DFT results

Q: What does r2SCAN+rVV10 give for La₄GeAs₂S (P2/m)?
A: The V_zz at the Ge nucleus is -1.57 ×10²¹ V/m², the asymmetry parameter η of the Ge EFG tensor is 0.96, the magnitude of the Ge quadrupole coupling constant is 7.46 MHz, the max. NQR freq. (Ge) is 1.14 MHz, the V_zz at the S nucleus is -0.94 ×10²¹ V/m² and the asymmetry parameter η of the S EFG tensor is 0.59.